clean TiN(100), reaction Ru(tmm)(CO)3 → Ru(tmm)(CO)2* + CO* (Ru(tmm)(CO)3 = tricarbonyl(trimethylenemethane)ruthenium) at a full inhibitor layer of trichloro(propyl)silane (bound by Si(nPr)Cl3 → SiC3H7Cl2* + Cl*; 1.7 per nm²), less one molecule per cell,, supercell area 1.78 nm², p_gas = 10 Pa by transition-state theory on r2SCAN+rVV10 (remark: not checked against measurements; a by-product's leaving isn't counted; from a constrained structure, not a true saddle; its electronic state is in doubt; the product can fall back, so it assumes a further step that takes 1 s; with estimated vibrations) -> log10 of the net rate per site in s⁻¹ at 150 °C, for this reaction in the absence of competing ones -4.0, log10 of the net rate per site in s⁻¹ at 250 °C, for this reaction in the absence of competing ones -5.5, log10 of the net rate per site in s⁻¹ at 350 °C, for this reaction in the absence of competing ones -6.7
B1 magnesia, B_i, charge +3, defect conc. 1E20 cm-3, w/o free-carrier scattering by PBEsol (partly with r2SCAN force constants) + T-matrix and Boltzmann transport (remark: the same calculation in r2SCAN missed its lab check on dopants that give free carriers; the defect's scattering is probably a little low) -> κ_L at 200 K 49.8 W/(m·K), κ_L at 400 K 27.7 W/(m·K), κ_L at 600 K 19.1 W/(m·K)
reaction RuCl3Br(g) + e⁻ → RuCl2Br⁻(g) + Cl(g) by r2SCAN-D4//ωB97X-D3(BJ) (remark: not checked against measurements; a ground state's spin is unsure) -> thermochemical threshold E_th(0 K) -0.76 eV
scandium trialuminide (Pm-3m), H bound to the Sc vacancy, H coordination: 4 Al + 1 Sc by r²SCAN -> minimum H-Al distance 1.91 Å, minimum H-Sc distance 2.01 Å, shortest distance from H to the ideal lattice position of a remaining Al atom 1.88 Å, distance from H to the nearest Sc vacancy 2.1 Å
otherwise H-covered Si(001)-2×1 with rebonded SB steps, reaction CH3* + H* → CH4(g) (recombinative desorption) at the two atoms of the upper terrace's last dimer (Ge-CH3 and Ge-H), 4.73 nm² cell by transition-state theory on RPBE//r2SCAN+rVV10 (remark: r2SCAN+rVV10 missed its lab check on barriers) -> base-10 logarithm of the barrier-crossing rate constant in s⁻¹ at 400 °C -2.4, base-10 logarithm of the barrier-crossing rate constant in s⁻¹ at 600 °C 1.3, base-10 logarithm of the barrier-crossing rate constant in s⁻¹ at 800 °C 3.6, base-10 logarithm of the barrier-crossing rate constant in s⁻¹ at 1000 °C 5.1
clean Mo(110), reaction MoCp2H2 → C10H11Mo* + H* (by C-H scission; MoCp2H2 = bis(cyclopentadienyl)dihydridomolybdenum) at a full inhibitor layer of butanethiol (bound by BuSH → C4H9S* + ½ H2; 5.9 per nm²), less one molecule per cell,, lateral cell area: 1.54 nm² by optB88-vdW//r2SCAN+rVV10 (remark: not checked against measurements; the inhibitors move aside, over an unknown barrier; the top may be a constrained point on the way into the layer) -> energy of the transition state with respect to the separated reactants 0.50 eV, transition-state destabilization by the inhibitor (positive if raised), inhibited minus uninhibited surface at their respective best sites 3.05 eV
an N vacancy with added F near the interface of Al2O3 on GaN(0001), 1.5 Å into the GaN from interface 1, the Ga face, (0001), of GaN against Al2O3 by HISS (remark: one site in one model; not checked against measurements) -> energy gain on capture of a free F atom (positive if bound) without change of the charge state 0 5.21 eV, binding energy with respect to free atomic fluorine for a Fermi level at the GaN conduction-band edge (positive means favourable) 4.40 eV
aqueous cleavage of the Si-O bond of SiH2(OH)-OSiH3 (a cluster model of hydrogen silsesquioxane) by acid hydrolysis with H3O⁺, explicit solvation by 3 further H2O, 1 mol dm⁻³ etchant, by an associative mechanism by DLPNO-CCSD(T)/CBS//B3LYP-D4 plus ωB97M-V/SMD solvation (remark: this method missed its lab check; in ωB97M-V/SMD it lies below a neighboring minimum, so is no barrier from that side; probably too high, as the hydronium must stay beside the bond) -> Gibbs free energy of the first transition state (Si-O bond formation and H transfer) relative to the separated reactants at 25 °C 84.0 kJ mol⁻¹, free-energy change from the separated reactants to the second transition state (Si–O bond scission accompanied by hydrogen transfer) at 25 °C 82.9 kJ mol⁻¹
tantalum metal (Im-3m), La substituting for Ta at the (112) coherent twin boundary, after a lateral shift from the ideal structure by PBEsol on r2SCAN geometries (remark: not checked against measurements) -> E_seg at the site nearest the fault plane, negative for binding -0.100 eV, segregation energy at the lowest-energy site near the fault (negative = bound) -0.101 eV
CoSi2(111) (bare, Si-Co-Si termination), Al atom (in C3H10AlN; bonded to H and N, and to Co and Si of the surface) of reacted AlH3(NMe3) (split into C3H11AlN (on Co and Si) and H (on Co)), adsorbed at a surface density of 0.91 × 10¹⁴ per cm² by r2SCAN ΔSCF on r2SCAN+rVV10 geometries (remark: not checked against measurements; other products may be lower) -> core-level Al 2p3/2 binding-energy shift (relative to Al bonded to 3 H and N in gaseous AlH3(NMe3), after adding the adsorbate-free surface's work function) 0.10 eV, initial-state part of the Al 2p3/2 shift (relative to Al bonded to 3 H and N in gaseous AlH3(NMe3), after adding the adsorbate-free surface's work function) 2.96 eV, final-state (screening) part of the Al 2p3/2 shift (relative to Al bonded to 3 H and N in gaseous AlH3(NMe3), after adding the adsorbate-free surface's work function) -2.86 eV
(22-41)[1-100] symmetric tilt grain boundary in hcp Zr by GGA-PBEsol (remark: not checked against measurements; may depend on the cell's size; the boundary is a wide layer) -> W_sep 3.26 J/m^2
an O vacancy near the interface of SiO2 on Si3N4, 5.2 Å into the amorphous SiO2 from interface 2, at a site bonded to 2 Si by HISS (remark: one site in one model; not converged with the cell's size; the same calculation in HSE06 missed its lab check) -> U_eff = E(q+1) + E(q−1) − 2E(q) at q = +1 -1.37 eV
amorphous In-Zn oxide (In:Zn = 1:3), Zn atom (bonded to 4 O; 3.38 Å from the defect) at an O vacancy (charge 0; the missing O was bonded to 2 In and 1 Zn; nearest metals Zn at 1.6 Å, In at 1.9 Å, In at 2.3 Å, Zn at 2.7 Å and Zn at 3.1 Å) by LAK on r2SCAN geometries (remark: such values missed their lab check; a learned potential made the glass; it may ionize in a larger cell) -> ⁶⁷Zn quadrupole coupling C_Q (eQV_zz/h) 46.8 MHz
H-covered Si(100)-(2×1) at 1 ML (one H per dimer atom), reaction Si-H* + Ti(NMe2)4 → Si-Ti(NMe2)3* + HNMe2 (ligand exchange on a hydrogen-ended surface), 1.18 nm² slab cell by r2SCAN+rVV10 -> d(H–N) at the TS (bond formed) 1.30 Å, d(Ti–Si) at the TS (bond formed) 4.41 Å, transition-state interatomic distance of the Si–H bond broken in the reaction 1.85 Å, transition-state interatomic distance of the Ti–N bond broken in the reaction 2.04 Å, lower bound on the imaginary mode frequency at the first-order saddle point 864 1/cm
amorphous SiO2 with 4.1 OH per nm², reaction O-H* + Hf(NEtMe)4 → O-Hf(NEtMe)3* + HNEtMe (first ligand exchange), 1.45 nm² cell by ωB97M-V//r2SCAN+rVV10 (remark: not checked against measurements; one patch of a glass that a learned potential made) -> adsorption energy prior to reaction, negative for binding -1.42 eV, reaction energy after desorption of the gaseous product, relative to the separated reactants -2.05 eV, product-complex energy relative to the separated reactants (products adsorbed, not yet desorbed) -2.51 eV, E_des (product) 0.46 eV
wurtzite cadmium selenide (P63mc), As_Cd, under the most favourable growth conditions for the dopant, Δμ_As = 0 eV and Δμ_Cd = -1.22 eV relative to the elemental phases by r2SCAN+rVV10 with HSE06 band edges + a polaron self-interaction correction (remark: not checked against measurements) -> E_form at the VBM (q = 0) 1.61 eV